[hybrid DFT (HSE06)] La2Ti2O7 pyrochlore: E_form = -3.43 eV/atom